Simulation summary

1. Ta2TiVC4 (Pmmm), (010) biaxial strain, ε = +0.8%: PET-OMat-S (machine-learned potential) ΔE vs. the undeformed cell 2.737 meV per atom, average in-plane normal stress (+ tensile, − compressive) 5.098 GPa